compound, symmetry, case, method, remark, result
perovskite BaZrO3 with 2 In for Zr and 1 O vacancy in 8 formula units, -, "lowest arrangement found, stress-free, space group Pmm2, pseudocubic axes a ≤ b ≤ c", DFT-LDA, not checked against measurements, lattice parameter a 4.134 Å; cell length b 4.144 Å; c-axis length 4.156 Å; volume per formula unit 71.20 Å³; average M–X–M angle between connected octahedra 169.6 degrees
isolated Mn adatom at the A step of stepped Hf(0001) (square microfacet), -, -, transition-state theory on RPBE with PBEsol's prefactor, the same calculation in r2SCAN+rVV10 missed its lab check on barriers; the program warned about an electronic state; functionals disagree on its spin; the slab's magnetism may be an artefact, "jump rate per path parallel to the step at its foot, 25 °C 820000 s⁻¹; jump rate per path parallel to the step at its foot, 100 °C 2.2e+07 s⁻¹; jump rate per path parallel to the step at its foot, 250 °C 9.5e+08 s⁻¹; jump rate per path parallel to the step at its foot, 400 °C 7.7e+09 s⁻¹"
a shorted capacitor of wurtzite AlN (0001) on Pt(111) and under Ti-ended TiN(111), -, "8 cation planes thick, fcc Pt and rock-salt TiN strained to fit the film, abrupt single-domain model, at the top electrode", PBEsol on r²SCAN+rVV10 geometries, the same calculation in r2SCAN+rVV10 missed its lab check; an electrode reconstructed; includes any change in the interface's bonding, Φn(P away from electrode) − Φn(P toward electrode) -0.32 eV
InP, -, "H_i-V_In complex, q = -1, S = 1/2, approximate Cs symmetry", PBEsol on HSE06 geometries, -, total spin population on the H atoms 0.01 electrons; total spin population on the In atoms 0.06 electrons; total spin population on the P atoms 0.93 electrons
Mo2C, "Pbcn, #60", F hopping between interstitial positions, r²SCAN+rVV10 on rescaled r²SCAN geometries, not checked against measurements, migration energy Em along [001] excluding zero-point energy 0.44 eV; migration energy Em along [001] including r2SCAN ZPE 0.43 eV
gaseous Cu(NH2)2, -, name: diamidocopper, G0W0@ωB97X-D3(BJ)//ωB97X-D3(BJ), not checked against measurements, "ionisation energy of occupied level 1, counted from the highest, degenerate levels grouped 8.4 eV; ionisation energy of occupied level 2, counted from the highest, degenerate levels grouped 8.8 eV; ionisation energy of occupied level 3, counted from the highest, degenerate levels grouped 9.7 eV; ionisation energy of occupied level 4, counted from the highest, degenerate levels grouped 9.9 eV; ionisation energy of occupied level 5, counted from the highest, degenerate levels grouped 10.1 eV; ionisation energy of occupied level 6, counted from the highest, degenerate levels grouped 10.2 eV"
YAG (Y3Al5O12), -, K_Y, DD-RSH-CAM, -, 0–0 transition energy for electron capture starting from charge state -1 5.23 eV; lattice relaxation energy for electron capture by the -1 charge state 1.51 eV; mean phonon energy of the q → q − 1 electron-capture transition with q = -1 67 meV; lower limit of the Huang-Rhys parameter for electron capture at q = -1 22.5; classical electron capture barrier for charge state -1 2.30 eV; PL band maximum ħω_max for radiative capture of a CBM electron in charge state -1 3.72 eV
post-reaction complex of the gas-phase protolysis Ni(CH2CHCH2)2 + HBr → Ni(CH2CHCH2)Br + CH3CHCH2, -, spin multiplicity 1, ωB97M-V//ωB97X-D3(BJ), not checked against measurements, relative enthalpy at 298 K (vs. separated reactants) -129.8 kJ/mol
h-BN, P63/mmc, "Mg on B's site next to O on N's site, at the measured lattice, charge 0, atom: O with 2 B at 1.41 Å and 1 Mg at 1.92 Å, part of the defect", PBEsol ΔSCF on r²SCAN geometries, such values missed their lab check, O 1s core-level binding energy shift relative to substitutional O on the N site in charge state +1 -2.86 eV
TiTaN2, "I41/amd, #141", "Ge_i, alloy with ordered site occupancies", RPBE on r²SCAN geometries, not checked against measurements; it pushes an atom of N off its site, E_sol(Ge) vs. bulk Ge 8.79 eV
α-Al2O3, R-3c, "Mg on Al's site next to Zn on Al's site, charge 0, spin 1, about C1 symmetry, nucleus: O with 3 Al at 1.85 to 1.98 Å and 1 Zn at 1.93 Å, 2.89 Å from the atom with the most spin", r²SCAN on HSE06 geometries, -, ¹⁷O quadrupole coupling constant -4.27 MHz; atomic spin population (Voronoi partitioning) 0.158 electrons
ZrSi2, Cmcm, "Cu on Si's site, the lowest of the inequivalent sites", DFT (r2SCAN), not checked against measurements, "Cu impurity formation energy, referenced to bulk Cu and bulk Si 0.03 eV"